Within DD-r2SCAN, the F_O-V_Al complex in θ-Al2O3 [C2/m, monoclinic] (minimum-energy configuration at every charge state) (remark: not checked against measurements) is found to have a min eig(Pij), elastic dipole tensor, q = -2, EF − E_VBM = 0 (positive for expansion) of -21.9 eV, an elastic dipole tensor, middle principal component, q = -2, EF at VBM, positive if the defect expands the lattice of 1.7 eV and a largest eigenvalue of the defect force-dipole tensor at charge -2, with the Fermi level at the valence band edge (positive when the defect expands the lattice) of 8.9 eV. The F_i-O_i complex in 4H-SiC [P63mc, hexagonal] (minimum-energy configuration at every charge state) was studied in HSE06 (remark: not checked against measurements), where its min eig(Pij), elastic dipole tensor, q = -1, EF − E_VBM = 0 (positive for expansion) equals 10.2 eV, its elastic dipole tensor, middle principal component, q = -1, EF at VBM, positive if the defect expands the lattice equals 15.1 eV and its largest eigenvalue of the defect force-dipole tensor at charge -1, with the Fermi level at the valence band edge (positive when the defect expands the lattice) equals 45.1 eV. Within HSE06, the Sn_Si defect in β-Si3N4 [P63/m, hexagonal] (minimum-energy configuration at every charge state) (remark: not checked against measurements) is found to have a min eig(Pij), elastic dipole tensor, q = -2, EF − E_VBM = 0 (positive for expansion) of 8.3 eV, an elastic dipole tensor, middle principal component, q = -2, EF at VBM, positive if the defect expands the lattice of 9.7 eV and a largest eigenvalue of the defect force-dipole tensor at charge -2, with the Fermi level at the valence band edge (positive when the defect expands the lattice) of 29.9 eV. Within DD-r2SCAN, the As_Si-C_i complex in Si-I (minimum-energy configuration at every charge state) is found to have a lowest eigenvalue of the elastic dipole tensor in charge state 0 (positive for lattice expansion) of -3.7 eV, an intermediate principal elastic dipole component, charge 0 (sign convention: positive = expansive) of 4.2 eV and a largest principal value of the elastic dipole tensor in charge state 0 (positive for lattice expansion) of 15.9 eV. Within DD-r2SCAN, the W_Ga defect in monoclinic Ga2O3 (minimum-energy configuration at every charge state) (remark: the supercell may bias an open shell's anisotropy; not checked against measurements) is found to have a min eig(Pij), elastic dipole tensor, q = +1, EF − E_VBM = 0 (positive for expansion) of 5.4 eV, an elastic dipole tensor, middle principal component, q = +1, EF at VBM, positive if the defect expands the lattice of 6.6 eV and a largest eigenvalue of the defect force-dipole tensor at charge +1, with the Fermi level at the valence band edge (positive when the defect expands the lattice) of 9.7 eV. Within DD-r2SCAN, Ge on Ga's site next to interstitial H in wurtzite GaN [P63mc] (in its lowest form at each charge) (remark: the pair may not be bound; not checked against measurements) is found to have a min eig(Pij), elastic dipole tensor, q = +2, EF − E_VBM = 0 (positive for expansion) of 6.9 eV, an elastic dipole tensor, middle principal component, q = +2, EF at VBM, positive if the defect expands the lattice of 9.1 eV and a largest eigenvalue of the defect force-dipole tensor at charge +2, with the Fermi level at the valence band edge (positive when the defect expands the lattice) of 9.6 eV. The Si_Hf-N_i complex in monoclinic HfO2 (minimum-energy configuration at every charge state) was studied in r2SCAN (remark: the supercell may bias an open shell's anisotropy; not checked against measurements), where its min eig(Pij), elastic dipole tensor, q = +2, EF − E_VBM = 0 (positive for expansion) equals -2.8 eV, its elastic dipole tensor, middle principal component, q = +2, EF at VBM, positive if the defect expands the lattice equals 9.2 eV and its largest eigenvalue of the defect force-dipole tensor at charge +2, with the Fermi level at the valence band edge (positive when the defect expands the lattice) equals 19.5 eV. The N_O-W_In complex in InGaZnO4 [P2/m, monoclinic] (ordered cation sublattice, most stable configuration taken separately for each charge state) was studied in HSE06 (remark: the supercell may bias an open shell's anisotropy; not checked against measurements), where its min eig(Pij), elastic dipole tensor, q = +1, EF − E_VBM = 0 (positive for expansion) equals -4.0 eV, its elastic dipole tensor, middle principal component, q = +1, EF at VBM, positive if the defect expands the lattice equals -3.9 eV and its largest eigenvalue of the defect force-dipole tensor at charge +1, with the Fermi level at the valence band edge (positive when the defect expands the lattice) equals 5.0 eV.